First-principles data

compound & symmetry & theory & remark & magnetic moment [μB/atom] \\
\hline
HgZn3Se4 & P-43m & r2SCAN & - & 0.0 \\
NaSmCoWO6 & P21 & r2SCAN+U+rVV10 & 4f moments left out & 0.0 \\
Pd$_{8}$CuAu$_{2}$ intermetallic & C2/m & r2SCAN & the magnetic order is undecided & 0.2 \\
defect chalcopyrite ZnAl$_{2}$Se$_{4}$ & - & r2SCAN & - & 0.0 \\
zirconium vanadium phosphide (ZrVP) & Pnma & r2SCAN+rVV10 & - & 0.0 \\
Hf$_{2}$ReCu intermetallic & Fm$\bar{3}$m & r2SCAN & - & 0.0 \\
silver tin telluride (Ag$_{3}$SnTe$_{3}$) & P2$_{1}$/c & r2SCAN+rVV10 & - & 0.0 \\
zirconium titanium nitride (ZrTi$_{2}$N$_{2}$) & R$\bar{3}$m & r2SCAN & - & 0.0 \\
yttrium iron tungsten oxide (YFeW$_{2}$O$_{8}$) & P$\bar{1}$ & r2SCAN+U & the magnetic order is undecided & 0.2 \\
CaLaIn intermetallic & P6$_{3}$/mmc & r2SCAN & - & 0.0 \\
Sc$_{2}$SBr$_{2}$ & R$\bar{3}$m & optB86b-vdW & - & 0.0 \\
Tb2PtZn & Fm-3m & r2SCAN & 4f moments left out & 0.0 \\
IrCd$_{7}$Zn$_{8}$Sn$_{16}$Sb$_{32}$ & P$\bar{4}$ & r2SCAN+rVV10 & - & 0.0 \\
Zn4Fe4Rh3SbO16 & C2/m & HSE06 & - & 0.0 \\
walstromite (BaCa$_{2}$Si$_{3}$O$_{9}$) & - & r2SCAN & - & 0.0 \\
Ca$_{8}$MgZnFe$_{6}$Si$_{16}$O$_{48}$ & C2 & r2SCAN+U & the magnetic order is undecided & 0.1 \\